{"compound": "H-passivated Si(111) (initially one H per top-layer Si) with HF added at a coverage of 3.5 nm⁻²", "system": "recoil ejection of SiF3 from the surface, kick along the outward normal to the group SiF3 as a whole, which has 1 Si-Si bond to the surface and whose Si lies 0.93 Å below the highest atom, 1.15 nm² cell at 0 K", "method": "PBEsol on r2SCAN geometries", "remark": "the same calculation in r2SCAN missed its lab check on differences between elements' cohesive energies", "E_removal (neutral SiF₃ to infinite separation, unrelaxed) [eV]": 3.24}